When the C_{Si}–B_{Si} pair in β-Si3N4 (total magnetization (μB): 1 for q = 0, 0 for q = -1, metastable minimum for q = 0) is calculated with DD-r2SCAN (remark: the pair isn't bound at some charges), the transition level above valence band (0/-1) is 1.39 eV and the transition level below conduction band (0/-1) is 5.56 eV.

When the recoil ejection of S from the surface of reconstructed clean m-HfO2(001) surface, subsequently with S substituted for O at 2.8 nm⁻² (sulfur at the very top of the slab, attached through 2 S–Hf bonds, recoiling perpendicularly outward, 0 K, 1.06 nm² cell) is calculated with r2SCAN molecular dynamics (remark: not checked against measurements), the outward kinetic energy left to the S once it has escaped (estimated after a recoil of 8.662 eV) is 0.30 eV and the outward kinetic energy left to the S once it has escaped (estimated after a recoil of 11.37 eV) is 3.14 eV.

We ran B3LYP-D4/C-PCM on the first intermediate in the aqueous cleavage of the Zr-N bond of ZrF3-NH2 (a cluster model of the oxidised surface of a nitride of Zr) by H2O2 (keeping its O-O bond) (3 further explicit waters, etchant at 1 mol/L, a path on which the metal first binds the new group; at this point: with the bond whole and a new group other than water on the metal) and found that its Zr-N distance (bond to the leaving group) is 2.375 Å.

When a Zn atom (bonded to 4 O at 1.92 to 2.01 Å) in a-GaZnO (Ga:Zn = 1:1) (pristine structure from quench run 7) is calculated with r²SCAN (remark: such values missed their lab check; a learned potential made the glass), the quadrupole coupling C_Q of ⁶⁷Zn is 16.0 MHz and the field-gradient asymmetry η is 0.64.

We ran LAK ΔSCF on r2SCAN geometries on an O atom (neighbours Ga at 1.97 Å (which has 5 O), In at 2.08 Å (5 O), In at 2.14 Å (5 O), In at 2.33 Å (7 O); 3.69 Å from the defect) at interstitial H (charge -1; as H on metal; nearest metals Ga at 1.8 Å, In at 1.9 Å, In at 3.0 Å, In at 3.6 Å and In at 3.7 Å) in a-InGaO (In:Ga = 1:1) (remark: not checked against measurements; a learned potential made the glass; usually not the lowest form at this charge; includes a lasting rearrangement of the glass; without the cell's charged background, about 0.2 eV higher per unit of positive charge) and found that its core-level O 1s binding-energy shift (relative to its element's mean in the defect-free film) is -0.71 eV.

When vanadium at an interstitial site neighboring substitutional Au in diamond cubic Si (charge 0, spin 1, about C3v symmetry, nucleus: Si with 4 Si at 2.32 to 2.42 Å and 1 V at 2.51 Å, 2.51 Å from the atom with the most spin, mean of 3 alike) is calculated with HSE06 (remark: the isotropic part lacks core polarization), the principal ²⁹Si hyperfine value (smallest in size) is 29.6 MHz, the principal ²⁹Si hyperfine value (middle in size) is 30.5 MHz and the principal ²⁹Si hyperfine value (largest in size) is 36.5 MHz.

When Co_Mo+V_Te defect complex in free-standing 2H-MoTe2 single layer is calculated with HSE06 (remark: a hybrid suits the metal reservoir poorly; not checked against measurements), the formation energy when neutral (from hcp Co, bcc Mo and solid Te) is 3.36 eV.

When CC(O)CHC(C)O adsorbed on Al/Cu-terminated η2-CuAl(001) (axes b < c < a) is calculated with optB88-vdW//rev-vdW-DF2 (remark: the same calculation in rev-vdW-DF2 missed its lab check), the formation energy (against CH4(g), H2O(g) and H2(g)) is 6.48 eV.

When an ordered monolayer of the thiol C4H10S (R-SH → RS* + ½ H2, R = butyl) on bare (100) surface of TiC is calculated with rev-vdW-DF2 (remark: this kind of calculation missed its lab check), the packing density with the lowest energy per molecule (out of 3.57, 4.29 and 5.36) is 3.57 molecules/nm².

When the etch step (*O)3Si(NH2) + HF(g) + HF(g) → (*O)3SiF + HF(g) + NH3(g) (HF replacing NH2, with a second HF as the proton's relay) on α-cristobalite SiO2(101) with 4.9 NH2 per nm² (A_cell = 1.63 nm²) is calculated with RPBE//r2SCAN+rVV10 (remark: not checked against measurements; the surface is metastable, as it has a lower form), the co-adsorption energy of both molecules before reaction (negative if bound) is -0.87 eV, the reaction energy (from the separated reactants to the separated products) is -0.78 eV, the reaction energy (from the separated reactants to the separated products, at the best site found) is -0.91 eV, the reaction energy (from the separated reactants to the adsorbed products, before desorption) is -1.11 eV and the desorption energy of both gaseous products is 0.33 eV.

We ran HISS on F_O in amorphous In-Zn oxide (In:Zn = 5:1) (O site originally coordinated by three In atoms at 2.04, 2.11 and 2.15 Å) (remark: a learned potential made the glass; not checked against measurements; one site in one model) and found that its Fermi level, counted upwards from the conduction band minimum, at which the ion takes two electrons and parts into a neutral O vacancy and a distant ion (charge +1) is 0.57 eV.

When a Zn atom (bonded to 4 O; 2.44 Å from the defect) at interstitial H (charge -1; as a hydroxyl; nearest metals Zn at 2.4 Å, Zn at 2.4 Å, Ga at 2.5 Å, Zn at 2.9 Å and Zn at 3.1 Å) in a-GaZnO (Ga:Zn = 1:2) is calculated with r²SCAN (remark: such values missed their lab check; a learned potential made the glass; metals trap two of the electrons, and in HSE06 such forms are almost never as stable as charge +1; includes a lasting rearrangement of the glass), the quadrupole coupling C_Q of ⁶⁷Zn is 38.1 MHz and the field-gradient asymmetry η is 0.02.